First-principles data

formula	symmetry	functional	directionally averaged hole effective mass (harmonic mean) [mₑ]
PbTi2SnO6	Fm-3m	r2SCAN meta-GGA	0.421